Calculated properties

Calculations on a neutral O vacancy (next to 2 Ni and 1 Ta) in NiTaO4 [I41md] (36-atom cell) with DFT-HSE06 (remark: doubtful: the run may have ended in a false, metastable or unconverged electronic or spin state) yield a calculated occupied-unoccupied gap of 0.000 eV.
Calculations on a neutral Fe vacancy in Fe3Al2Si [P63/mmc] (36-atom cell) with DFT-HSE06 yield an electronic DOS in a window of about ±0.4 eV centered on the Fermi energy of 0.291 states/eV per atom, a spin polarization near EF of -21.74 %, a net μ_spin per cell of 35.68 μB and a largest single-site spin moment (m_max) of 2.504 μB.
Calculations on Ga_Al in Ba2CaPt7Al2 [C2/m] (1 in 6) with DFT-HSE06 yield an electronic DOS in a window of about ±0.4 eV centered on the Fermi energy of 0.287 states/eV per atom.
With HLE17, we obtain for Pt substituting for Ta in Ta2O5 [Pmmn] (12.5% Pt) a net μ_spin per cell of 1 μB and a largest single-site spin moment (m_max) of 0.294 μB.
With r²SCAN+D3(BJ), we obtain for Zr2TiPtS8 [P2/m] a threshold energy for strong absorption (10 per micrometer) of 1.336 eV, a reflectance (589 nm) of 39.76 %, a refractive index n (λ = 589 nm) of 4.105, an imaginary refractive index (589 nm) of 1.094, a refractive index n (λ = 193 nm) of 1.966 and an imaginary refractive index (193 nm) of 1.726.
Calculations on an ultrathin sheet of Hf2SnS5Se with HSEsol yield an electron affinity of 5.31 eV.
With LAK, we obtain for a (001) slab of RuSeTe [P2_13] (6.2 Å film) (remark: doubtful: it includes the strain energy of another functional's geometry) a surface energy of 0.71 J/m2.
With DFT-r2SCAN, we obtain for Y2IrSi2 [C2/m] a V/N of 19.6 Å^3/atom.
Calculations on ordered Ge0.0625Si0.9375 [R3] with v2-sregTM (remark: doubtful) yield an electronic DOS in a window of about ±0.4 eV centered on the Fermi energy of 0.132 states/eV per atom.
Calculations on V_Ga^{×} in Mg5Ga4Al4 [P-1] (26-atom cell) with DFT-HSE06 yield an electronic DOS in a window of about ±0.4 eV centered on the Fermi energy of 0.352 states/eV per atom.
With rev-vdW-DF2, we obtain for a (001) slab of SrPb2F6 [Immm] (6.2 Å film) a calculated bandgap energy of 3.93 eV.
With GAM, we obtain for Co_Ni (site 1 of 2) in MgNi2IrO6 [R3] (1 in 8) (remark: doubtful: it includes the strain energy of another functional's geometry) a ΔE_sub of 0.00 eV.
With MS2, we obtain for Cd3HgSe3S [Amm2] an effective mass of electrons of 0.05 m_0.
Calculations on a neutral V vacancy (14-fold site) in V4Cr [R-3m] (35-atom cell) with DFT-r2SCAN yield an electronic DOS in a window of about ±0.4 eV centered on the Fermi energy of 1.310 states/eV per atom.
Calculations on a (11-20) slab of Zr6AlO [R-3] (12.5 Å film) with DFT-HSE06 yield a calculated bandgap energy of 0.00 eV.
Calculations on Lu substituting for Sr in SrWO4 [C2/c] (1 in 4) with DFT (LDA) (remark: doubtful: the moment doesn't fit the electron count, so bands are partly filled on this k-mesh) yield a net μ_spin per cell of 0.694 μB and a largest single-site spin moment (m_max) of 0.412 μB.